DFT results

[r2SCAN+D3(BJ)] Mg1 O4 Sn3 [I4mm]: ΔE_f = -1.70 eV per atom
[PBEsol+D3(BJ)] CdI2-type stannic selenide, atomically thin sheet, 1L (remark: doubtful: it includes the strain energy of another functional's geometry): ΔE_f = -0.22 eV per atom
[SevenNet-0 (machine-learned potential)] Al2 O6 Pb1 Sn1 [R3]: ΔE_f = -2.09 eV per atom
[AM05] InGa2AlO6 [R3]: ΔE_f = -2.04 eV per atom
[vdW-DF2] C3 Ta2 V1 [Immm] (remark: doubtful: it includes the strain energy of another functional's geometry): ΔE_f = -0.54 eV per atom
[LDA] Ag1 Ni1 [P-6m2] (remark: doubtful: it includes the strain energy of another functional's geometry): ΔE_f = 0.32 eV per atom
[PBEsol] InGaAs2 [P3m1]: ΔE_f = -0.22 eV per atom
[MACE-MPA-0+D3(BJ) (machine-learned potential)] BaPbHf2O6 [P4/mmm]: ΔE_f = -3.19 eV per atom
[PET-MAD-S 1.6 (machine-learned potential)] Ga1 Sn3 Zr5 [P6_3/mcm]: ΔE_f = -0.74 eV per atom
[r2SCAN] Ge3Si3N8 [Cc] (remark: doubtful: it includes the strain energy of another functional's geometry): ΔE_f = -0.71 eV per atom
[LAK] Ge5 Si1 [Imm2] (remark: doubtful: it includes the strain energy of another functional's geometry): ΔE_f = 0.03 eV per atom
[PBE+D3(BJ)] C5 Ge5 Si1 Sn1 [Pm] (remark: doubtful: it includes the strain energy of another functional's geometry): ΔE_f = 0.66 eV per atom
[revPBE+D3(BJ)] Bi1 Sb1 Se1 Te2 [R3m]: ΔE_f = -0.25 eV per atom
[MACE-MPA-0 (machine-learned potential)] CaMn2PAs [P3m1]: ΔE_f = -0.61 eV per atom
[PBE] ordered Ge0.5Sn0.5S0.5Te0.5 [R3m]: ΔE_f = -0.23 eV per atom
[optB88-vdW] As1 S3 Sb1 Y4 [P-6m2]: ΔE_f = -1.76 eV per atom